compound  symmetry  case  functional  remark  result
Sr3Al2Si2 (010) surface  Immm  11.9 Å film  DFT (PBEsol)  -  γ_surf 0.91 J/m^2
AgCuIn2Te3S  Cm  -  PET-MAD-S 1.6 (machine-learned potential)  -  E_form -0.42 eV/atom
BaPb4Se5 (010) surface  Immm  12.4 Å film  BEEF-vdW  doubtful: it includes the strain energy of another functional's geometry  γ_surf 0.26 J/m^2
Mg6La2Ge3  -  (10-10)-oriented film, about 7 Å thick (on the ordered crystal's own axes), with Sn for the outermost Ge  DFT (PBEsol)  -  vacuum work function 3.83 eV
W2MoSe2Te4  P-6m2  neutral W-on-Te antisite defect (W_Te) (site 2 of 2), 36-atom cell, from the pure elements  rVV10  -  E_form 4.02 eV
TaNi6Ga  P-6m2  neutral vacant Ni site (Va_Ni) (site 2 of 2), 24-atom cell  optB88-vdW  -  N(E) within ~0.4 eV of EF 0.619 states/eV per atom
Y8Ag2Ga  -  (100)-oriented film, about 8 Å thick (on the ordered crystal's own axes), with Cd for the outermost Ag  r2SCAN meta-GGA  -  vacuum work function 3.41 eV
Nb2B3  Cmcm  -  optB88-vdW  -  N(E) within ~0.4 eV of EF 0.292 states/eV per atom
Ti3Rh4Au  R-3m  (10-10) surface, 3.8 Å film  r2SCAN meta-GGA  -  theoretical VBM–CBM gap 0.00 eV
W3Mo (100) surface  P4/nmm  6.3 Å film  DFT (PBEsol)  -  vacuum work function 4.16 eV
HfTi4C5 (001) surface  I4/m  8.7 Å film  HSE06 hybrid DFT  -  theoretical VBM–CBM gap 0.00 eV
IrCo (001) surface  I41/amd  9.3 Å film  HSE06 hybrid DFT  -  magnetic moment per atom 1.16 μB per atom